{"formula": "trigonal tellurium", "sg": "P3_121", "case": "-1% biaxial strain in the (0001) plane", "xc": "GGA-PBE", "ε⊥ (normal to the (0001) plane) [%]": 0.614}
{"formula": "AgAuNi4Sn2", "sg": "P4/mmm", "case": "-0.75% biaxial strain in the (001) plane", "xc": "GGA-PBE", "mean density of states in a window of roughly ±0.2 eV centred on EF [states/eV per atom]": 0.556, "E(ε) − E(0) [meV per atom]": 0.226, "average in-plane stress (tensile positive) [GPa]": -0.311}
{"formula": "wurtzite indium monophosphide", "sg": "P6_3mc", "experiment": "InP (zincblende, F-43m): bulk modulus 72.3 GPa", "xc": "GFN1-xTB (tight binding)", "K0 [GPa]": 68}
{"formula": "TaNb5C6", "sg": "P-6", "xc": "GGA-PBE", "mean density of states in a window of roughly ±0.4 eV centred on EF [states/eV per atom]": 0.537}
{"formula": "B2 AlIr", "sg": "Pm-3m", "xc": "SCAN", "mean atomic volume [Å³/atom]": 13.0}
{"formula": "ordered In0.125Ga0.875Se0.875S0.125", "sg": "P3m1", "xc": "LDA", "orientationally averaged effective hole mass (harmonic average) [m_e]": 0.244}
{"formula": "TaSbO5", "sg": "P2/m", "case": "+2.4% biaxial strain in the (001) plane", "xc": "PET-MAD-S 1.6 (machine-learned potential)", "E(ε) − E(0) [meV per atom]": 20.80, "average in-plane stress (tensile positive) [GPa]": 11.06}
{"formula": "NbCo2Ni", "sg": "P4/mmm", "xc": "r²SCAN", "magnetic moment [μB per atom]": 0.22}
{"formula": "lithium bismuthate", "sg": "R-3c", "experiment": "LiBiO3 (Pccn): optical gap 1.8 eV (diffuse reflectance)", "xc": "HSE06@PBE", "calculated bandgap [eV]": 1.50}
{"formula": "O8ScSi2V", "sg": "I-4m2", "xc": "mBJ", "orientationally averaged effective hole mass (harmonic average) [m_e]": 2.581}
{"formula": "CoNiSb6", "sg": "C2/m", "case": "+2% biaxial strain in the (001) plane", "xc": "GGA-PBEsol", "E(ε) − E(0) [meV per atom]": 9.381, "average in-plane stress (tensile positive) [GPa]": 2.940}
{"formula": "Co3S4", "sg": "Fd-3m", "experiment": "formation enthalpy -359.2 kJ/mol, or -0.5318 eV/atom (298 K)", "xc": "r²SCAN", "remark": "doubtful: it includes the strain energy of another functional's geometry", "ΔEf [eV atom⁻¹]": -0.50}
{"formula": "Al2Cu", "sg": "P-3m1", "case": "+1.5% uniaxial strain along [1-100]", "xc": "PET-MAD-S 1.6 (machine-learned potential)", "lowest zone-centre optic mode frequency (negative when imaginary) [1/cm]": 155.4}
{"formula": "Li2PbSn", "sg": "P4/mmm", "xc": "GGA-PBE", "mean atomic volume [Å³/atom]": 21.6}
{"formula": "N2TiW", "sg": "Pmm2", "xc": "r²SCAN", "lattice constant a [angstrom]": 2.790, "lattice parameter b [angstrom]": 2.863, "length of lattice vector c [angstrom]": 4.949, "theoretical density [g/cm^3]": 10.91, "mean nearest-neighbour distance [angstrom]": 2.149}
{"formula": "InGaSbAs", "sg": "R3m", "xc": "GGA-PBEsol", "remark": "doubtful", "ΔEf [eV atom⁻¹]": -0.09}
{"formula": "ordered Sn0.5Ge0.25Si0.25O2", "sg": "C2", "case": "+3% uniaxial strain along [100], other dimensions held", "xc": "HSE06@PBE", "calculated direct band gap [eV]": 4.481}
{"formula": "Na3InF6", "sg": "Fm-3m", "case": "at 5 GPa", "xc": "LDA", "lowest zone-centre optic mode frequency (negative when imaginary) [1/cm]": -167.4}
{"formula": "NaFeP3O9", "sg": "P-6c2", "xc": "PBE+U", "ΔEf [eV atom⁻¹]": -2.54}
{"formula": "Al2La3O9Ti", "sg": "P4/mmm", "case": "+2% biaxial strain in the (001) plane", "xc": "GGA-PBEsol", "ε⊥ (normal to the (001) plane) [%]": -1.573}
{"formula": "ordered In0.75Ga0.25Te", "case": "2D form", "xc": "GGA-PBEsol", "remark": "doubtful", "E_vac − E_CBM [eV]": 4.02}
{"formula": "Ni2SnBi", "sg": "P-6m2", "case": "on the lattice of Cu2SnBi", "xc": "GGA-PBEsol", "remark": "doubtful", "Fermi velocity averaged over the Fermi surface [10⁵ m/s]": 5.903}
{"formula": "InGa2N3", "sg": "P3m1", "xc": "GGA-PBEsol", "electron effective mass m* [m_e]": 0.09}
{"formula": "sodium titanium disulfide", "sg": "R-3m", "xc": "PET-OMat-S (machine-learned potential)", "lowest zone-centre optic mode frequency (negative when imaginary) [1/cm]": 145.8}
{"formula": "hcp rhenium", "sg": "P6_3/mmc", "case": "-0.75% biaxial strain in the (0001) plane", "xc": "GGA-PBEsol", "remark": "doubtful", "Fermi velocity averaged over the Fermi surface [10⁵ m/s]": 5.434}
{"formula": "ordered NiGe0.125Si0.875", "sg": "Cm", "xc": "GGA-PBEsol", "mean density of states in a window of roughly ±0.4 eV centred on EF [states/eV per atom]": 0.277}
{"formula": "Mg2Zn5STe6", "sg": "R3m", "xc": "SevenNet-0+D3(BJ) (machine-learned potential)", "GH [GPa]": 13.85, "Hill Young's modulus EH [GPa]": 37.79, "elastic tensor component C11 [GPa]": 68.85, "elastic tensor component C12 [GPa]": 37.12, "elastic tensor component C13 [GPa]": 32.11, "elastic tensor component C33 [GPa]": 76.07}
{"formula": "CuInSn", "sg": "I4mm", "xc": "rev-vdW-DF2", "mean density of states in a window of roughly ±0.2 eV centred on EF [states/eV per atom]": 0.454}
{"formula": "ordered Na0.5Li0.5TaO3", "sg": "R3", "xc": "HSE06@PBE", "calculated bandgap [eV]": 5.17}
{"formula": "Cu3Ni3Sn2", "sg": "Amm2", "case": "+1.2% biaxial strain in the (001) plane", "xc": "GGA-PBEsol", "lattice constant a [angstrom]": 4.297, "lattice parameter b [angstrom]": 5.418, "length of lattice vector c [angstrom]": 9.084, "theoretical density [g/cm^3]": 9.489, "mean nearest-neighbour distance [angstrom]": 2.543, "shortest Cu–neighbor distance in the first coordination shell [angstrom]": 2.481}
{"formula": "ordered Cs0.5Rb0.5GaBr0.5Cl2.5", "sg": "Imm2", "xc": "PET-OMat-S+D3(BJ) (machine-learned potential)", "mean atomic volume [Å³/atom]": 29.2}
{"formula": "ordered BaHf0.5Zr0.5P2", "sg": "P4mm", "case": "+2% biaxial strain in the (001) plane, other dimensions held", "xc": "GGA-PBEsol", "remark": "doubtful", "mean density of states in a window of roughly ±0.2 eV centred on EF [states/eV per atom]": 0.072}